At the DFT-HSE06 level, an O vacancy with added 2 H near the interface of SiO2 on Si0.75Ge0.25(001) strained to Si (0.3 Å into the Si0.75Ge0.25 from interface 1) (remark: one site in one model; one charge is only metastable; this method missed its lab check) shows an ε(+2/0) − E_VBM, Si0.75Ge0.25 of -0.83 eV and an ε(+1/0) − E_VBM, Si0.75Ge0.25 of -1.99 eV.
According to optB88-vdW//rev-vdW-DF2, the reaction Si2H6* → 2 SiH3* on Ni/Si-terminated NiSi(111) precovered with 1.9 (EtCp) per nm² (slab area 1.54 × 10⁻¹⁴ cm² per cell) (remark: the same calculation in rev-vdW-DF2 missed its lab check on clean surfaces' barriers; the barrier may be far too high, as the top wasn't joined to the reactant; no saddle, as the path falls straight to the products) has a peak energy of the proposed reaction pathway with respect to the adsorbed reactant of 0.84 eV and a maximum energy along the proposed path relative to the separately adsorbed products of 2.21 eV.